InPt5Pd2 (#55); DFT-r2SCAN; ħω_p (intraband, unscreened) 3.82 eV; lowest principal unscreened plasma frequency 3.44 eV; lowest-energy plasmon 23.81 eV; Q_LSP (−ε′/ε″) at 633 nm 0.70; opaque-surface solar absorptance α_sol 28 %; daylight transmission at 10 nm thickness 20 %
SnRu2LaP (#129); DFT-r2SCAN; ħω_p (intraband, unscreened) 3.73 eV; lowest principal unscreened plasma frequency 2.68 eV; lowest-energy plasmon 16.05 eV; Q_LSP (−ε′/ε″) at 633 nm 0.05; opaque-surface solar absorptance α_sol 45 %; daylight transmission at 10 nm thickness 26 %
BiY5Te4 (#71); r2SCAN+rVV10; ħω_p (intraband, unscreened) 4.89 eV; lowest principal unscreened plasma frequency 4.47 eV; lowest-energy plasmon 15.78 eV; opaque-surface solar absorptance α_sol 50 %; daylight transmission at 10 nm thickness 66 %; width of the hyperbolic frequency range 0.00 eV
Cu3Ag (P4/nmm); DFT-r2SCAN; ħω_p (intraband, unscreened) 8.62 eV; lowest principal unscreened plasma frequency 8.29 eV; Q_LSP (−ε′/ε″) at 633 nm 1.8; opaque-surface solar absorptance α_sol 18 %; daylight transmission at 10 nm thickness 43 %; width of the hyperbolic frequency range 0.00 eV
Pd2Y3Ge4 (#12); DFT-r2SCAN; ħω_p (intraband, unscreened) 3.32 eV; lowest principal unscreened plasma frequency 2.82 eV; lowest-energy plasmon 14.78 eV; Q_LSP (−ε′/ε″) at 633 nm 0.08; opaque-surface solar absorptance α_sol 48 %; daylight transmission at 10 nm thickness 34 %
cubic Laves phase Be2Ta; DFT-r2SCAN; ħω_p (intraband, unscreened) 3.49 eV; Q_LSP (−ε′/ε″) at 633 nm 0.45; opaque-surface solar absorptance α_sol 38 %; daylight transmission at 10 nm thickness 32 %; mean ε2 over 800–2500 nm (interband only, no Drude term) 56
AlRhHf4 (#97); DFT-r2SCAN; ħω_p (intraband, unscreened) 2.95 eV; lowest principal unscreened plasma frequency 1.68 eV; lowest-energy plasmon 16.41 eV; Q_LSP (−ε′/ε″) at 633 nm 0.47; opaque-surface solar absorptance α_sol 36 %; daylight transmission at 10 nm thickness 29 %
AlMg2La3 (#164); DFT-r2SCAN; ħω_p (intraband, unscreened) 3.00 eV; lowest-energy plasmon 4.95 eV; width Δ(ħω) of the transparency band above the plasmon 0.00 eV; Q_LSP (−ε′/ε″) at 633 nm 0.12; opaque-surface solar absorptance α_sol 41 %; daylight transmission at 10 nm thickness 21 %
Ca2Cu15Ga2 (R-3m); DFT-r2SCAN; ħω_p (intraband, unscreened) 5.04 eV; lowest-energy plasmon 11.71 eV; Q_LSP (−ε′/ε″) at 633 nm 1.1; opaque-surface solar absorptance α_sol 23 %; daylight transmission at 10 nm thickness 31 %; width of the hyperbolic frequency range 0.00 eV
Ag2Rh2Mg3 (#65); DFT-r2SCAN; ħω_p (intraband, unscreened) 5.56 eV; lowest principal unscreened plasma frequency 5.50 eV; Q_LSP (−ε′/ε″) at 633 nm 0.74; opaque-surface solar absorptance α_sol 31 %; daylight transmission at 10 nm thickness 33 %; width of the hyperbolic frequency range 0.00 eV
Hf2AlSi (P21/m); DFT-r2SCAN; ħω_p (intraband, unscreened) 3.87 eV; lowest principal unscreened plasma frequency 3.10 eV; lowest-energy plasmon 17.62 eV; opaque-surface solar absorptance α_sol 49 %; daylight transmission at 10 nm thickness 26 %; width of the hyperbolic frequency range 0.00 eV
ZnAuMg2Sr (#107); DFT-r2SCAN; ħω_p (intraband, unscreened) 5.93 eV; lowest principal unscreened plasma frequency 5.85 eV; lowest-energy plasmon 9.38 eV; Q_LSP (−ε′/ε″) at 633 nm 1.3; opaque-surface solar absorptance α_sol 24 %; daylight transmission at 10 nm thickness 35 %